AlIn2As2Sb (space group P3m1, No. 156) / SCAN+rVV10 / ΔEf -0.3 eV per atom
ordered Zr0.5Ti0.5N (space group P-6m2, No. 187) / PBEsol / basal-plane resistivity scaling figure of merit (ρ0λ) 22.67 10⁻¹⁶ Ω m² / ρλ along the c-axis 8.053 10⁻¹⁶ Ω m²